Simulation summary

At the r²SCAN+rVV10//rev-vdW-DF2 level, the surface reaction ScCl$_2$* + H* ⟶ ScCl* + HCl* on the Al/Sc-terminated Al$_3$Sc(111) slab (remark: this method puts whole depositions too far uphill) shows an energy change of the surface reaction, each species adsorbed on its own of 2.82 eV.